HSE06 on r²SCAN+rVV10 geometries run on tetragonal P42/nmc HfO2 with Ba substituting 3.12% of the cation sites and charge-compensating vacancies on 1.56% of the O sites, Hf31BaO63 SQS supercell, one configuration, matched to the polar phase's (111) plane at -2% biaxial strain, own lowest-energy orientation (remark: not checked against measurements; the tetragonal cell is distorted, and is tetragonal only on average) finished: shift of the highest occupied level from its position in the polar Pca2_1 film, using anion alignment = 0.06 eV, CBM relative to the polar Pca21 film's CBM, anion-aligned = 0.37 eV